| formula | symmetry | case | functional | remark | result |
|---|---|---|---|---|---|
| NiCp(NO) adsorbed on Si-terminated NiSi2(111) precovered with 7.8 Cl per nm² | - | periodic surface cell of 1.15 square nanometres | rev-vdW-DF2 | an adsorbed state may be short-lived | net atoms-in-molecules (AIM) charge of the adsorbate 0.08 e; ΔΦ$_{ads}$ -0.42 eV; ω$_{max}$ of the adsorbate (harmonic) 3162 cm^-1 |
| H$_2$O$_2$ on C-type (bixbyite) Y$_2$O$_3$(111) after fluorination to 3.1 bridging F per square nanometre | - | coverage 0.52 × 10¹⁴ cm⁻², molecular state | r2SCAN+rVV10 in VASP | not checked against measurements; at best metastable, as a reacted form is lower in r2SCAN+rVV10 | adsorption energy, defined as E(adsorbate/surface) − E(surface) − E(free adsorbate) -1.37 eV |
| Cr adatom on Ta(110) | - | - | r2SCAN+rVV10 | - | d$_{min}$(adatom–Ta) at the saddle point of the lowest-energy hopping path 2.65 Å; height h at the TS of the most favorable hop, above the top atom of the clean surface 2.15 Å; Bader charge at the saddle point of the lowest-barrier hop 0.09 e; magnitude of the adatom's Hirshfeld magnetic moment (spin only) at the easiest hop's transition state 4.22 μ_B |
| ruthenium | Fm$\bar{3}$m | under (111)[11$\bar{2}$] shear, all other stress components relaxed | PBEsol | the same calculation in r2SCAN missed its lab check; in r2SCAN an instability sets in before the peak | ideal shear strength (ISS) taken as the first peak in true stress 24.6 GPa |
| initially bare Cu(111), then modified (added S: 6.1 per nm²) | - | recoil ejection of S from the surface, kick along the outward normal to the S atom, which has 3 S-Cu bonds to the surface and is outermost, 0.66 nm² cell at 0 K, one trajectory after a recoil of 4.769 eV | r2SCAN molecular dynamics | - | E$_⊥$(S) at t = 10.08 fs 3.63 eV; E$_⊥$(S) at t = 23.26 fs 1.88 eV; E$_⊥$(S) at t = 42.09 fs 0.90 eV; E$_⊥$(S) at t = 67.07 fs 0.47 eV; E$_⊥$(S) at t = 101.04 fs 0.28 eV |
| Pd at a Σ = 5 (001) twist boundary in bcc Mo | - | one impurity atom per 0.99 nm² | r2SCAN | not checked against measurements | free-surface segregation energy, ΔE$_{seg}$^FS, relative to substitutional solute in bulk Mo, for the lowest-energy site on either fracture surface (negative = segregation favored) -2.13 eV |
| second saddle point along the reaction path for Nb–O bond rupture by H₃PO₄ in water-solvated NbO(OH)₂-ONbO(OH)₂ (cluster model for Nb₂O₅) | - | 3 further explicit waters, etchant at 1 mol/L, a path on which the metal first binds the new group; at this point: Nb-O breaks | B3LYP-D4/C-PCM | - | Nb(central)–O(leaving) bond length 3.449 Å; modulus of the imaginary frequency ω$_i$ 59 cm^-1 |
| amorphous In-Ga-Zn oxide (In:Ga:Zn = 3:2:1) | - | In atom (bonded to 5 O; 2.78 Å from the defect) at interstitial H (charge -1; as H on metal; nearest metals Ga at 1.6 Å, In at 2.3 Å, Zn at 2.7 Å, In at 2.8 Å and In at 3.3 Å) | r2SCAN | such values missed their lab check, which had only other elements; a learned potential made the glass; usually not the lowest form at this charge | ¹¹⁵In NMR quadrupolar coupling parameter C_Q 186 MHz; EFG asymmetry parameter η 0.32 |
| amorphous In-Zn oxide (In:Zn = 5:1) | - | O atom (neighbours Zn at 2.05 Å (which has 5 O), In at 2.12 Å (6 O), In at 2.20 Å (6 O), In at 2.28 Å (6 O)), defect-free, quenched sample 1, 1 eV broadening, energy scale calibrated to ZnO's measured peak | r2SCAN with a full core hole | such values missed their lab check; a learned potential made the glass | O K-edge absorption threshold (taken at a cross-section of 0.25 Mb) 531.54 eV; E$_{centroid}$ (O K-edge XAS, 528–548 eV) 538.12 eV; location of the 1st of 2 maxima in the O K-edge absorption cross-section 533.0 eV; hν at the 2nd of 2 O K-edge absorption maxima 537.4 eV |
| amorphous In-Ga oxide (In:Ga = 1:2) | - | 22 non-hydroxyl O atoms (those within 4 Å of the defect) at an O vacancy holding two H (charge +2; as one H on metal and a hydroxyl; the missing O was bonded to 3 Ga; nearest metals Ga at 1.8 Å, Ga at 2.3 Å, Ga at 2.7 Å, Ga at 3.0 Å and Ga at 3.0 Å) | r2SCAN | not checked against measurements; a learned potential made the glass; without the cell's charged background, about 0.2 eV higher per unit of positive charge | average initial-state O 1s core-level binding energy shift relative to the same atoms in the defect-free structure 0.10 eV |
| amorphous In-Zn oxide (In:Zn = 1:3) | - | O atom (neighbours Zn at 2.06 Å (which has 4 O), Zn at 2.08 Å (4 O), In at 2.13 Å (4 O), In at 2.17 Å (5 O); 2.64 Å from the defect) at an O vacancy holding one H (charge +1; as H on metal; the missing O was bonded to 1 In and 3 Zn; nearest metals Zn at 1.7 Å, Zn at 2.2 Å, In at 2.2 Å, Zn at 2.5 Å and Zn at 3.2 Å) | LAK ΔSCF on r2SCAN geometries | not checked against measurements; a learned potential made the glass; without the cell's charged background, about 0.2 eV higher per unit of positive charge | O 1s core-level shift (CLS) from the mean O binding energy in the pristine film 0.55 eV |
| A-lanthanum oxide | - | (Si$_\text{La}$ + v$_\text{O}$) complex, charge 0, spin 1/2, on the O site with 4 La at a mean 2.39 Å, about Cs symmetry, nucleus: O with 1 Si at 1.71 Å and 3 La at 2.57 to 2.68 Å, 4.36 Å from the atom with the most spin, mean of 2 alike | r2SCAN on HSE06 geometries | this charge is never the stable one | quadrupolar coupling constant χ of oxygen-17 -2.84 MHz; local spin population from Voronoi analysis 0.003 electrons |